Cu3VSe4 (space group P-43m), started as P-43m | r²SCAN | total energy with respect to the Imm2 structure -147.4 meV/atom
NbMo (space group Cmmm) | AM05 (remark: doubtful: it includes the strain energy of another functional's geometry) | total energy with respect to the Imm2 structure 15.86 meV/atom